First-principles data

KTl2MgF5 (Immm) by r2SCAN + SOC => energy separation of the spin-split valence bands 0.00 meV, valence-band linear Rashba/Dresselhaus spin-splitting coefficient 0.00 eV Å, conduction-band spin splitting 0.00 meV, spin-splitting parameter α of the conduction band 0.00 eV Å